Computed values

crystal  symmetry  method  result
hexagonal Zr$_2$CSb  P6$_3$/mmc  DFT (r2SCAN)  modulus of rigidity (G) 58.2 GPa; Young's modulus (Y) 154 GPa; Poisson's ratio ν 0.32; crystal density 7.28 g cm⁻³; K 143 GPa; universal anisotropy factor A$_U$ 1.9
monoclinic Sr$_4$Bi$_2$O$_9$  P2$_1$/c  r2SCAN shifted to the HSE06 gap  n$_b$(589 nm) 2.18; refractive index (589 nm, 39° from c) 2.19; refractive index at 589 nm in a direction 14° from the a axis 2.22
monoclinic Ni$_7$Si$_3$  C2/m  DFT (r2SCAN)  elastic constant C$_{44}$ 101 GPa; elastic constant C$_{55}$ 46.5 GPa; elastic constant C$_{66}$ 100 GPa; elastic constant C$_{15}$ 11.9 GPa; elastic constant C$_{25}$ 22.0 GPa; elastic constant C$_{35}$ -15.9 GPa
Y6As3PSe2  C2/m  DFT (r2SCAN)  average volume per atom 24.1 A^3/atom